Calculated properties

compound; symmetry; functional; shear modulus [GPa]; Young's modulus [GPa]
SrErAl3SiO3N4; P63mc; r2SCAN; 92; 234